Na2BaSrB2O6 in No. 12 (C2/m ordering, 60% unlike pairs) was studied in SevenNet-l3i5 (machine-learned potential), where its polycrystalline shear wave velocity equals 2.581 km s⁻¹ and its Debye temperature from elastic constants equals 362.4 K. Within DFT (PBEsol), SrPdH6 in No. 166 is found to have a polycrystalline shear wave velocity of 2.455 km s⁻¹ and a Debye temperature from elastic constants of 377.4 K. Within DFT (PBEsol), CuCNSe in No. 186 is found to have a polycrystalline shear wave velocity of 2.019 km s⁻¹ and a Debye temperature from elastic constants of 252.7 K. Within PET-OMat-S (machine-learned potential), Pb3MgSnSe5 in No. 166 (R-3m ordering, 33% unlike pairs) is found to have a polycrystalline shear wave velocity of 1.801 km s⁻¹ and a Debye temperature from elastic constants of 197.6 K. Within DFT (PBEsol), CrRhPd6 in P4/mmm (remark: not the ground state; doubtful) is found to have a polycrystalline shear wave velocity of 2.601 km s⁻¹ and a Debye temperature from elastic constants of 358.1 K. Within PET-OMat-S+D3(BJ) (machine-learned potential), Mg2SiGeP2As2 in No. 1 (P1 ordering, 58% unlike pairs) is found to have a polycrystalline shear wave velocity of 2.841 km s⁻¹ and a Debye temperature from elastic constants of 335.9 K. Within SevenNet-0 (machine-learned potential), CaCuAuSn2 in No. 1 is found to have a polycrystalline shear wave velocity of 1.092 km s⁻¹ and a Debye temperature from elastic constants of 129.1 K. Sr2Ir in No. 12 was studied in DFT (PBEsol), where its polycrystalline shear wave velocity equals 1.496 km s⁻¹ and its Debye temperature from elastic constants equals 159.4 K. Nb3Ru4Ni in No. 139 was studied in DFT (PBEsol), where its polycrystalline shear wave velocity equals 2.901 km s⁻¹ and its Debye temperature from elastic constants equals 396.5 K. Sc2TaCo in No. 44 was studied in DFT (r2SCAN), where its polycrystalline shear wave velocity equals 2.780 km s⁻¹ and its Debye temperature from elastic constants equals 350.0 K. Ni8Zn in No. 139 was studied in DFT (r2SCAN), where its polycrystalline shear wave velocity equals 3.209 km s⁻¹ and its Debye temperature from elastic constants equals 483.8 K. La2Rh4FeAs3 in No. 115 was studied in DFT (r2SCAN), where its polycrystalline shear wave velocity equals 2.550 km s⁻¹ and its Debye temperature from elastic constants equals 323.2 K. MnFeAu4Pd3 in No. 2 (P-1 ordering, 100% unlike pairs) was studied in PET-OMat-S (machine-learned potential), where its polycrystalline shear wave velocity equals 1.685 km s⁻¹ and its Debye temperature from elastic constants equals 224.1 K. Within DFT (r2SCAN), Mn2Co3Ge in P-3m1 (at 6 GPa) is found to have a polycrystalline shear wave velocity of 3.744 km s⁻¹ and a Debye temperature from elastic constants of 555.4 K. Within DFT (r2SCAN), RhPd3 in Cmmm is found to have a polycrystalline shear wave velocity of 2.408 km s⁻¹ and a Debye temperature from elastic constants of 329.8 K. WMoIrRh in No. 47 was studied in DFT (r2SCAN), where its polycrystalline shear wave velocity equals 3.331 km s⁻¹ and its Debye temperature from elastic constants equals 450.5 K. Within DFT (r2SCAN), Al5AsSb4 in No. 82 is found to have a polycrystalline shear wave velocity of 2.899 km s⁻¹ and a Debye temperature from elastic constants of 315.4 K. ScHOSe in No. 11 was studied in DFT (PBEsol), where its polycrystalline shear wave velocity equals 2.631 km s⁻¹ and its Debye temperature from elastic constants equals 364.9 K. Within PET-MAD-S 1.6+D3(BJ) (machine-learned potential), Hg2SnSiP4 in No. 40 is found to have a polycrystalline shear wave velocity of 2.288 km s⁻¹ and a Debye temperature from elastic constants of 268.0 K. ZrMn6GaSn5 in No. 187 was studied in DFT (r2SCAN), where its polycrystalline shear wave velocity equals 2.708 km s⁻¹ and its Debye temperature from elastic constants equals 336.8 K. Within PET-OMat-S (machine-learned potential), Ti2Co2SiGe in Pm (Pm order with 58% unlike pairs) is found to have a polycrystalline shear wave velocity of 3.603 km s⁻¹ and a Debye temperature from elastic constants of 502.8 K. Within DFT (PBEsol), MgIn2Se2Te2 in No. 5 is found to have a polycrystalline shear wave velocity of 1.652 km s⁻¹ and a Debye temperature from elastic constants of 173.9 K. LiCu2TaSeS3 in No. 5 was studied in MACE-MPA-0 (machine-learned potential), where its polycrystalline shear wave velocity equals 1.787 km s⁻¹ and its Debye temperature from elastic constants equals 204.0 K. Within MACE-MPA-0 (machine-learned potential), FeIr2Al4 in No. 131 is found to have a polycrystalline shear wave velocity of 3.325 km s⁻¹ and a Debye temperature from elastic constants of 452.3 K. Within DFT (PBEsol), Zr2TiAg3 in No. 123 is found to have a polycrystalline shear wave velocity of 2.161 km s⁻¹ and a Debye temperature from elastic constants of 275.5 K. Within PET-OMat-S (machine-learned potential), CaMg2CdTe3Se in P1 is found to have a polycrystalline shear wave velocity of 1.725 km s⁻¹ and a Debye temperature from elastic constants of 185.0 K. W5Rh in No. 123 was studied in DFT (r2SCAN) (remark: doubtful), where its polycrystalline shear wave velocity equals 2.377 km s⁻¹ and its Debye temperature from elastic constants equals 318.1 K. Within hybrid DFT (HSE06), PdNiCuSn in Pmmm is found to have a polycrystalline shear wave velocity of 2.348 km s⁻¹ and a Debye temperature from elastic constants of 323.6 K. Within DFT (PBEsol), SrZn2O3 in Immm is found to have a polycrystalline shear wave velocity of 3.079 km s⁻¹ and a Debye temperature from elastic constants of 445.4 K. Within DFT (r2SCAN), Fe2NiPd in No. 123 is found to have a polycrystalline shear wave velocity of 2.844 km s⁻¹ and a Debye temperature from elastic constants of 408.8 K. Within MACE-MPA-0 (machine-learned potential), YHfPt6 in No. 65 (Cmmm ordering) is found to have a polycrystalline shear wave velocity of 2.280 km s⁻¹ and a Debye temperature from elastic constants of 295.3 K. Cr6SnP in Pm-3 was studied in DFT (r2SCAN) (remark: doubtful), where its polycrystalline shear wave velocity equals 3.586 km s⁻¹ and its Debye temperature from elastic constants equals 515.0 K.